Simulation summary

3C-CSi, Ba$_{\mathrm{C}}$, [defect] = 1×10²⁰ cm⁻³, q = +4, ignoring scattering from mobile carriers | HSE06 (partly with r2SCAN force constants) + T-matrix and Boltzmann transport (remark: the same calculation in r2SCAN missed its lab check on dopants that give free carriers; the defect's scattering is probably a little low; from a small supercell, whose images affect the defect strongly) | thermal conductivity (lattice part, 200 K) 177 W/m-K | thermal conductivity (lattice part, 400 K) 129 W/m-K | thermal conductivity (lattice part, 600 K) 101 W/m-K